Computed values

Crystal & System & Method & Remark & C_Q (e²qQ/h) of ⁷¹Ga [MHz] & Asymmetry ηQ of the quadrupole coupling tensor \\
\hline
amorphous indium gallium zinc oxide with an atomic ratio of In:Ga:Zn = 3:2:1 & Ga atom (bonded to 5 O at 1.83 to 2.08 Å), no defects, quench #5 & r²SCAN & such values missed their lab check; a learned potential made the glass & -28.6 & 0.32 \\
amorphous indium gallium zinc oxide with an atomic ratio of In:Ga:Zn = 2:3:1 & Ga atom (neighbours O at 1.84, 1.84 and 1.86 Å; H at 1.67 Å; nearest metal Ga at 3.01 Å; 1.67 Å from the defect) at interstitial H (charge -1; as H on metal; nearest metals Ga at 1.7 Å, Zn at 1.7 Å, Ga at 2.5 Å, In at 3.5 Å and In at 3.6 Å) & r²SCAN & such values missed their lab check; a learned potential made the glass; usually not the lowest form at this charge; includes a lasting rearrangement of the glass & -21.4 & 0.72 \\